DFT results

bulk tetragonal PbTiO3 (space group P4mm), stress tensor σ = 0; PBEsol on r²SCAN+rVV10 geometries (remark: not checked against measurements); optical permittivity normal to (001) 6.77
surface reaction Mo(PF2)2(PF3)_ads → Mo(PF2)(PF3)_ads + PF2_ads over Mo(110); harmonic transition-state theory on r²SCAN+rVV10//rev-vdW-DF2 (remark: the same calculation in rev-vdW-DF2 missed its lab check on barriers; further bonds break past the saddle); log10 of the reverse rate constant in s⁻¹ at 300 °C, per site at unit coverages 5.2
gas-phase dissociation ZnEt(NH2) → ZnEt + NH2; PBE0-D3(BJ)//ωB97X-D3(BJ) (remark: not checked against measurements); bond dissociation energy at 0 K 3.43 eV
gas-phase dissociative ionization e⁻ + Ru(allyl)2 → Ru(allyl) + allyl⁺ + 2 e⁻; B2GP-PLYP-D3(BJ)//ωB97X-D3(BJ) (remark: not checked against measurements; a ground state's spin is unsure); thermodynamic threshold (T = 0 K) 11.31 eV
hydroxylated m-HfO2(-111) slab with 2.3 singly coordinated and 2.3 bridge-bonded OH groups per nm² of surface, surface O atom (bonded to H and Hf, and to Ga of the adsorbate; accepting an H bond from O; 0.1 Å above the adsorbate-free surface's top heavy atom) beside intact adsorbed GaEt3, at a coverage of 0.76/nm²; r²SCAN+rVV10; d(O–H) 0.97 Å; d(O–Hf) 2.13 Å; O–Ga bond length to the adsorbate 2.08 Å; H···A hydrogen-bond length (accepted from O) 1.95 Å
A-lanthanum(III) oxide, Sb at the La position (Sb_La), optimal growth conditions for doping, Sb at 0 eV and La at -4.91 eV on a chemical-potential scale where the pure elements are 0; r²SCAN with HSE06 band edges (remark: not checked against measurements); defect formation energy of the +2 charge state for E_F at the valence band edge -3.73 eV; defect formation energy of the +1 charge state for E_F at the valence band edge -0.79 eV; defect formation energy of the 0 charge state for E_F at the valence band edge 1.03 eV; ΔH_f (E_F = E_VBM + E_g/2) 1.03 eV
the reaction Ir(MeCp)(chd)* → Ir(cyclo[CH2CHCHCHCHCH])(MeCp)* + H* on Ir(111) precovered with 3.7 NH per nm², 1.61 nm² cell, chd: 1,3-cyclohexadiene; harmonic transition-state theory on RPBE//rev-vdW-DF2 (remark: the barrier may be too high, as the path starts above the reactants' lowest state; the layer rearranges into a higher form than its reference, and a lower one may exist; the search may have missed a lower arrangement of the layer; may be too fast, as any rise to the separated fragments isn't counted); log10 γ (reaction probability per gas-phase collision with the surface, no blocking by the layer, 300 °C) -22.0
InGaZnO4 in the R3m structure with 25% Ce occupancy of the In positions (dopant density 3.1×10²¹ cm⁻³), host crystal with unmixed Ga and Zn layers at its undoped r2SCAN lattice constants, regularly spaced neutral dopants, without spin-orbit effects; LAK on r²SCAN geometries (remark: not checked against measurements; dopant states pin the Fermi level, so the carrier count is an estimate); electron Fermi energy referenced to the conduction band edge 0.598 eV
hydroxylated (101) face of α-cristobalite SiO2 with 4.9 OH nm⁻² present as single silanols, band of the bend of OH bonded to Si (mixed with the motion of the slab's own bonds; Si-O stretch of OH bonded to Si; the higher in wavenumber of 2 such; 5 modes per cell) at the reacting site before the step O-H* + MoOCl4 → O-MoOCl3* + HCl, 1.6 nm² per periodic cell; r²SCAN+rVV10 (remark: not checked against measurements); IR intensity per cell from the dynamic dipole normal to the surface 190 km/mol
SiMe2Cl2 adsorbed on bare Rh(111), molecular adsorbate, areal density 1.01 nm⁻²; r²SCAN+rVV10 (remark: at best metastable, as a reacted form is lower in r2SCAN+rVV10); shortest bond length between an Cl atom of the adsorbate and an Rh atom of the surface 2.60 Å; largest Δd(Si-Cl) on adsorption 0.025 Å; largest Δd(Si-C) on adsorption -0.010 Å
wurtzite ZnO alloyed with Be at 33.3% of the cation sites, zero stress, single Zn32Be16O48 SQS, homogeneous polarization switching via the nonpolar h-BN-like phase; r²SCAN (remark: not checked against measurements); switching barrier E_b 205.0 meV per formula unit; energy difference between the reversed and initial states at fixed dopant positions 0.2 meV per formula unit; P_sp (half the switching charge along c) 95.1 μC cm⁻²
free-standing rutile (P42/mnm) GeO2(101) slab with 6 cation layers, 2×1 in-plane cell, uptake of 2 H2O per face per 46 Å²; r²SCAN+rVV10 (remark: not checked against measurements; sensitive to the arrangement of H; the k-mesh can miss a band edge); ionization energy averaged over both surfaces 7.29 eV; electron affinity χ (two-surface average) 4.87 eV; computed band gap (counting any surface states) 2.42 eV
gaseous GeF3(NH2)⁺, doublet, cation of: aminotrifluorogermane; ωB97X-D3(BJ); zero-point vibrational energy 0.867 eV; min. harmonic vib. freq. 26 1/cm; maximum harmonic vibrational wavenumber 3512 1/cm
polar orthorhombic zirconium oxide, Mn interstitial (Mn_i); DD-RSH-CAM (remark: this charge state isn't settled); d_NN(Mn–O) at q = -1 1.98 Å; d_NN(Mn–O) at q = -2 1.98 Å; d_NN(Mn–O) at q = -3 2.09 Å
O out-diffusion at the Si-terminated tetragonal MoSi2(112) surface, oxygen at 1.2 atoms per nm², moving from its lowest energy minimum at depths of 2.15 to 4.3 Å to its lowest at depths up to 2.15 Å; BEEF-vdW on rescaled rev-vdW-DF2 geometries (remark: not checked against measurements); overall activation barrier E_a (not ZPE-corrected) 0.23 eV
amorphous Al2O3 surface with an OH density of 7.2 nm⁻², reaction WCl5 → WCl4* + Cl*, in-plane cell area 1.11 nm²; ωB97M-V//r²SCAN+rVV10 (remark: r2SCAN+rVV10 missed its lab check on barriers; a higher saddle may lie on the way; an unconfirmed saddle; one patch of a glass that a learned potential made; other bonds change too; the slab has a lower form); E_TS − E(separated reactants) -1.94 eV
Sc on an Al site at the Σ3 (112)[1-10] symmetric tilt grain boundary of L1_2-ordered Al3Sc, 1.64 nm² per antisite atom; r²SCAN (remark: not checked against measurements; the host has moments that may be an artifact; the cut leaves faces that lie above the crystal's plain ones); Rice-Wang change in work of separation per antisite atom, with the antisite atom at its most stable site on either fracture surface (negative = embrittling) -0.05 eV; change in the work of separation per unit area for an antisite atom at its lowest-energy site on either of the two fracture surfaces 0.00 J m⁻²; surface segregation energy of an antisite defect in bulk Al3Sc, most stable site on either fracture surface, negative if bound -1.94 eV
purple gold (Fm-3m), cubic fluorite, shear plane (001), shear direction [100], all other σ_ij = 0; RPBE; shear stress based on instantaneous area at a shear strain γ of 14% 3.86 GPa
amorphous indium gallium zinc oxide with an atomic ratio of In:Ga:Zn = 1:1:2, Ga atom (bonded to 4 O; 3.75 Å from the defect) at interstitial H (charge -1; as H on metal; nearest metals Zn at 1.7 Å, In at 1.9 Å, Zn at 3.2 Å, Ga at 3.3 Å and Ga at 3.3 Å); r²SCAN (remark: not checked against measurements; a learned potential made the glass; usually not the lowest form at this charge; without the cell's charged background, about 0.2 eV higher per unit of positive charge; with the core hole its sign may differ); initial-state Ga 1s core-level shift (CLS) from the mean Ga binding energy in the defect-free film -0.17 eV; ΔE_B(Ga 1s, initial state) with respect to the same site in the defect-free cell -0.07 eV
wurtzite Al0.75Sc0.25N with Zr on 6.25% of the cation sites and compensating vacancies on 2.08% of the cation sites, (0001) film at -2% biaxial strain, one quasi-random Al32Sc12Zr3N48 cell; LDA (remark: the same calculation in r2SCAN+rVV10 missed its lab check); ε_∞,⊥ 5.43; out-of-plane optical dielectric constant (parallel to c) 5.75
wurtzite ZnO alloyed with Mg at 16.7% of the cation sites, (0001) film, -2% epitaxial strain, one Zn40Mg8O48 SQS supercell; LDA (remark: the same calculation in HSE06 missed its lab check); computed band gap (counting any defect levels) 1.18 eV
gallium(III) arsenide (F-43m), Na occupying an interstitial site at an APB on the (110) plane, boundary laterally shifted from the ideal geometry, q = +1, referenced to the defect's lowest-energy bulk site; r²SCAN (VASP) (remark: not checked against measurements); segregation energy at a site with 4 arsenic neighbours, 7.0 Å from the fault centre 0.174 eV; segregation energy at a site with 4 arsenic neighbours, 9.0 Å from the fault centre 0.173 eV
H at an interstitial site in amorphous In-Ga-Zn oxide (In:Ga:Zn = 5:1:6 at. ratio); HSE06 (relaxed in HSE06) (remark: a learned potential made the glass; not checked against measurements; in r2SCAN it would probably ionise first at some sites); standard deviation over sites of the lowest single-hop migration barrier for H moving between metal atoms, charge state -1 0.38 eV
clean W(110), reaction Hf(NMe2)4 → Hf(NMe2)3* + NMe2* (Hf(NMe2)4 = tetrakis(dimethylamido)hafnium) at a full inhibitor layer of benzaldehyde (bound by benzaldehyde → C7H5O* + ½ H2; 2.0 per nm²), 1.48 nm² surface unit cell, gas-phase pressure of 10 Pa; transition-state theory on rev-vdW-DF2//r²SCAN+rVV10 (remark: not checked against measurements; from a constrained structure, not a true saddle; the inhibitors move aside, over an unknown barrier; with estimated vibrations); log10 of the net turnover frequency in s⁻¹ at 150 °C, neglecting competing reactions -11.0; log10 of the net turnover frequency in s⁻¹ at 250 °C, neglecting competing reactions -10.2; log10 of the net turnover frequency in s⁻¹ at 350 °C, neglecting competing reactions -9.7